DFT (PBEsol) run on orthorhombic TiVSi₂ [Pmmm, no. 47] finished: density of states within about 0.4 eV of the Fermi level = 0.703 states/eV per atom
DFT (r2SCAN) run on monoclinic CaPbHfTiO₆ [Pm, no. 6] (remark: doubtful) finished: hole mass (harmonic mean over directions) = 1.614 m_e
DFT (PBE) run on hexagonal Al₄P₂S₃ [P6̄m2, no. 187] (remark: doubtful) finished: density of states within about 0.4 eV of the Fermi level = 0.185 states/eV per atom
PW91 run on monoclinic BaMgF₂Cl₂ [Cm, no. 8], selenium-for-chlorine substitution (Se_Cl) (site 2 of 4), 1 of 8 replaced finished: net spin moment of the cell = 1 μB, largest spin moment on one atom = 0.677 μB
DFT (PBEsol) run on Ga4AlSb5 [Imm2] (remark: doubtful: the gap is so narrow that the bands may be inverted) finished: hole mass (harmonic mean over directions) = 0.046 m_e
PBE+D3(BJ) run on trigonal Ga₄SeS₃ [P3m1, no. 156], neutral vacant gallium site (Va_Ga) (site 1 of 4), calculated in a cell of 32 atoms finished: mean outward shift of the defect site's first shell of neighbours = -0.632 Å, largest shift of a host atom = 1.816 Å
DFT (PBE) run on rhombohedral Ge₃C(112̄0) slab [R3m, no. 160], film thickness 7.2 Å (remark: doubtful: it includes the strain energy of another functional's geometry) finished: surface energy = 0.5 J/m²
DFT (PBEsol) run on orthorhombic Al₅P₂As₃ [Imm2, no. 44] finished: lattice constant a = 3.959 Å, lattice constant b = 19.78 Å, lattice constant c = 5.591 Å
DFT (PBE) run on GeBiSbSe₄, ultrathin sheet finished: theoretical band gap = 0.0 eV
PBE+D3(BJ) run on NbW2MoSe8 [Pmm2], neutral Mo-on-W antisite (site 1 of 2), 24-atom cell (remark: doubtful) finished: density of states within about 0.4 eV of the Fermi level = 0.275 states/eV per atom
DFT (PBE) run on AuSb2 [Pa-3], neutral Sb vacancy, 24-atom cell finished: density of states within about 0.4 eV of the Fermi level = 0.483 states/eV per atom
DFT (PBE) run on triclinic In₄N₂PSb [P1, no. 1], neutral vacant phosphorus site (Va_P), 32-atom supercell, referenced to the pure elements (remark: doubtful: it includes the strain energy of another functional's geometry) finished: defect formation energy = -0.4 eV
revPBE+D3(BJ) run on monoclinic Zn₄CdS₃Se₂ [Cm, no. 8] finished: mean electron mass = 0.13 electron masses
DFT (PBEsol) run on trigonal HfMoCN(112̄0) slab [P3m1, no. 156], film thickness 8.9 Å finished: density of states within about 0.2 eV of the Fermi level = 0.588 states/eV per atom
HSE03 run on trigonal C₂Si(112̄0) slab [P3m1, no. 156], film thickness 7.3 Å finished: work function = 4.8 eV
DFT (LDA) run on tetragonal NaAgSc₂Te₂Se₂ [P4/mmm, no. 123], zinc-for-silver substitution (Zn_Ag), 1 of 4 replaced finished: density of states within about 0.4 eV of the Fermi level = 0.283 states/eV per atom